When tetragonal MoSi$_{2}$(110) ∥ TiN(001) coincidence interface with Cl on an Si site (energetically preferred site, 1.06 nm² of interface per solute atom, 6:12 surface cells matched at 1.7°, mismatch strain of 2.7% and -3.8% taken up by TiN) is calculated with r2SCAN (remark: an idealized interface, with no sites tried inside the TiN), the shortest Cl-Ti distance from the solute is 2.37 Å, the shortest Cl-Mo distance from the solute is 2.52 Å, the shortest Cl-Si distance from the solute is 2.62 Å, the shortest Cl-N distance from the solute is 2.96 Å, the Bader charge of the Cl solute is -0.71 e and the Voronoi volume of the Cl solute is 15.3 Å³.